Simulation summary

Q: What does G0W0@r2SCAN give for orthorhombic BaCuO2 (space group Cmcm) (start: r²SCAN)?
A: The QP gap Eg from r2SCAN-based G0W0 is 1.90 eV, the smallest direct QP gap between same-spin bands from single-shot GW on r2SCAN is 1.94 eV, the spin splitting of the conduction band edge (r2SCAN+G0W0) is 0.00 eV and the spin splitting ΔE_VBM (G₀W₀/r²SCAN) is 0.00 eV.